compound	symmetry	case	theory	remark	result
lutetium tungstate (Lu2W3O12)	Ia-3d	-	r²SCANh	without LO-TO splitting	ω_max(Γ) 1015 cm^-1
Cs2BaCdBiAs	Pmc21	-	r²SCAN+rVV10	-	formation energy from the elements -0.75 eV per atom
ScPt3B	Cmm2	-	DFT-LDA	-	spin-fluctuation repulsion parameter μₛ 0.02
SrSn2Sb2	R-3m	(0001) face	r2SCAN meta-GGA	-	VBM depth below vacuum 3.78 eV
Ag5Zn3Al3	P3m1	-	r2SCAN meta-GGA	-	density ρ 7.49 g/cm3; E_coh 2.70 eV per atom; N(EF) 0.192 per eV per atom
AlTa3N4	Pm-3m	-	r2SCAN meta-GGA	-	formation energy from the elements -0.86 eV per atom
Pt2SnSiSe2	R3	-	r²SCAN+rVV10	-	mean atomic volume 19.2 Å3/atom
Sn4Sb	I41/a	(123) face	r2SCAN meta-GGA	-	work function Φ 4.30 eV